DFT results

With PBEsol on HSE06 geometries, we obtain for F on O's site next to P on Si's site in Si2N2O (space group Cmc21) (charge -1, spin 1/2, about C1 symmetry, nucleus: N with 2 Si at 1.66 to 1.67 Å and 1 P at 2.13 Å, 2.13 Å from the atom with the most spin) (remark: this charge is never the stable one) an isotropic ¹⁴N hyperfine coupling a of 56.9 MHz, an axial ¹⁴N hyperfine coupling b (A∥ = a + 2b) of 5.08 MHz, a quadrupole coupling eQVzz/h of ¹⁴N of -1.79 MHz and a net spin on the atom (in its Voronoi cell) of 0.121 electrons. With ωB97X-D3(BJ), we obtain for the gas-phase ligand exchange Pt(CH3)2(cod) + SiCl4 ⟶ Pt(CH3)Cl(cod) + SiCl3CH3 (cod: 1,5-cyclooctadiene) an activation entropy at 298 K and 1 bar (from separated reactants, singlet path) of -180.5 J/(mol K) and a zero-point contribution to the activation enthalpy (from separated reactants, singlet path) of 4.1 kJ/mol. Calculations on the clean SrO-terminated tetragonal SrTiO3(001) surface after substitution of 5.0 O nm⁻² by 2 Cl each (1.21 nm² cell) with RPBE//r2SCAN+rVV10 (remark: a rebuilt layer, which a real surface needn't reach) yield a shift of the vacuum level from the unmodified surface (against the potential deep in the slab) of 3.37 eV. Calculations on a Zn atom (bonded to 4 O; 3.20 Å from the defect) at interstitial H (charge +1; as a hydroxyl; nearest metals Ga at 2.5 Å, In at 2.6 Å, In at 2.6 Å, In at 2.8 Å and Zn at 3.2 Å) in a-In–Ga–Zn–O with cation ratio In:Ga:Zn = 2:3:1 with LAK on r2SCAN geometries (remark: such values missed their lab check; a learned potential made the glass; includes a lasting rearrangement of the glass; the sign means little, as η is near 1) yield a quadrupole coupling C_Q of ⁶⁷Zn of 25.6 MHz. With DFT (LDA), we obtain for a bilayer of GaSe-type Ga2SSe (Se-Ga-Ga-S from the bottom) on GaSe in AbbA AccA stacking (sites lettered from the bottom, anions in capitals, strained to a common lattice) (remark: not checked against measurements) an energy relative to AbbA BaaB stacking of 54.55 meV per unit cell, an interlayer spacing between the facing atomic planes of 3.822 Å and an electrostatic potential step (vacuum above minus below) of -222.5 mV. Calculations on the second intermediate on the aqueous HF + H3O⁺ pathway for breaking the Si-N bond of the SiF3-NHBH2 cluster representing SiBN (3 further explicit waters, etchant at 1 mol/L, its parts already together, associative path; at this point: adduct) with B3LYP-D4/C-PCM yield a Si-N distance (bond to the leaving group) of 2.007 Å. Calculations on a Si vacancy with added 3 H near the interface of pseudomorphic Si0.75Ge0.25 on Si(001) (3.4 Å into the Si from interface 1) with hybrid DFT (HSE06) (remark: one site in one model; shallow levels aren't counted) yield a stable charge with the Fermi level at the VBM of Si0.75Ge0.25 of 0.00 e and a stable charge with the Fermi level at the CBM of Si0.75Ge0.25 of -1 e. With r2SCAN+rVV10 with HSE06 band edges, we obtain for As in an interstitial position (As_{i}) in orthorhombic Sb2Se3 (in the growth that favours it most, with chemical potentials relative to the elements of 0 eV for As) (remark: a lower state may be missing; not checked against measurements) a formation energy with Fermi level at valence band top (charge +3) of -0.85 eV, a formation energy with Fermi level at valence band top (charge +2) of -0.06 eV, a formation energy with Fermi level at valence band top (charge +1) of 0.61 eV, a formation energy with Fermi level at valence band top (charge 0) of 1.55 eV, a formation energy with Fermi level at valence band top (charge -1) of 2.16 eV and a formation energy with Fermi level at valence band top (charge -2) of 3.80 eV. With DFT-PBEsol, we obtain for Sn in an interstitial position (Sn_{i}) in cubic CaF2 (in the lowest form on its migration path) (remark: depends on the cell's size; a rival form or path lies close; not checked against measurements) a relaxation volume (charge 0) of 33.1 Å³. Calculations on the reaction ZrF4(g) + 4 SiH2I2(g) → ZrSi2(s) + 2 SiF2(g) + 4 H2(g) + 8 I(g) with RPBE//rev-vdW-DF2 (remark: this method missed its lab check, putting depositions too far uphill) yield an electronic reaction energy of 15.98 eV, a reaction free energy with each gas at 1 bar (200 °C) of 11.38 eV, a reaction free energy with each gas at 1 bar (300 °C) of 10.45 eV and a reaction free energy with each gas at 1 bar (400 °C) of 9.52 eV. With HSE06 on r2SCAN geometries, we obtain for an In atom (with a share of the trapped electrons; neighbours O at 2.13, 2.15, 2.18 and 2.20 Å; nearest metal In at 2.81 Å; 4.08 Å from the defect) at interstitial H (charge -1; as a hydroxyl; nearest metals In at 2.4 Å, In at 2.5 Å, In at 2.6 Å, Zn at 2.6 Å and In at 2.9 Å) in amorphous indium-zinc oxide (2:1 In:Zn) (remark: such values missed their lab check, which had only other elements; a learned potential made the glass; the structure isn't a minimum in HSE06; it may ionize in a larger cell; metals trap two of the electrons, and in HSE06 such forms are almost never as stable as charge +1; includes a lasting rearrangement of the glass) a quadrupole coupling C_Q of ¹¹⁵In of 212 MHz and a field-gradient asymmetry η of 0.33. With rev-vdW-DF2, we obtain for AlClI* → AlCl* + I* on the Al-terminated D0₂₃ ZrAl3(110) surface (remark: this method puts whole depositions too far uphill) a reaction energy (each species adsorbed separately) of 0.04 eV. Calculations on one impact of a neutral 25 eV He atom on bare W(100) surface (incident along the normal, on a line that passes 0.55 Å from W at the top and 1.49 Å from W 1.5 Å below the top, slab at 0 K, at the moment of the greatest force on the projectile) with r2SCAN molecular dynamics (remark: one trajectory, not a mean) yield a force on the projectile of 85.6 eV/Å, a distance from the projectile to the nearest W atom of 1.04 Å, a depth of the projectile (below the host's highest atom, negative above it) of -0.83 Å and a kinetic energy of the projectile of 6.49 eV. With DD-r2SCAN, we obtain for the complex formed by Hf-site Y and Hf-site Y (Y_{Hf}–Y_{Hf}) in HfO2 (space group Pca2_1) (in its lowest form at each charge) (remark: the pair may not be bound; not checked against measurements) a relaxation volume (charge -2, Fermi level at the valence band top) of 15.3 Å³, a relaxation volume (charge -2, Fermi level at the conduction band bottom) of 11.7 Å³, a slope of the formation energy with tensile biaxial strain in the (001) plane (charge -2, Fermi level at the valence band top) of -294 meV/% and a slope of the formation energy with tensile strain under uniaxial stress along [100] (charge -2, Fermi level at the valence band top) of -40 meV/%. Calculations on a Nb atom (in Cl4Nb; bonded to 4 Cl, and to O and 2 Ir of the surface) of reacted NbCl5 (split into Cl4Nb (on Ir and O) and Cl (on Ir)) on 0.25 ML O(fcc)/Ir(111)-(2×2) (coverage 0.98 per nm²) with RPBE ΔSCF on r2SCAN+rVV10 geometries (remark: not checked against measurements; other products may be lower; less sure for a transition metal in a compound) yield a core-level Nb 3d5/2 binding-energy shift (relative to Nb bonded to 5 Cl in gaseous NbCl5, after adding the adsorbate-free surface's work function) of -3.98 eV. Calculations on an intermediate in the gas-phase oxidative addition of H2 to Mo(CH2CHCHCH2)2 to give MoH2(CH2CHCHCH2)2 (triplet, with both the old and the new bonds) with PW6B95-D3(BJ)//ωB97X-D3(BJ) (remark: not checked against measurements) yield an enthalpy at 298 K relative to the separated reactants of -2.9 kJ/mol.